DFT results

| formula | symmetry | case | functional | remark | change in the relaxed work of separation per Fe atom (its segregation energy from the crystal to the new surface, negative if it embrittles) [eV] | relative change in the relaxed work of separation (from the pure crystal's) [%] |
|---|---|---|---|---|---|---|
| iridium (Ir) | Fm-3m, No. 225 | cleavage along a (111) plane doped with Fe at Ir sites, 3.91 Fe atoms/nm² (1 per 4 primitive surface cells), charge-neutral supercell, cleaved between atomic layers 2.22 Å apart | r2SCAN+rVV10 on r2SCAN geometries | the same calculation in r2SCAN missed its lab check | 0.06 | 0.7 |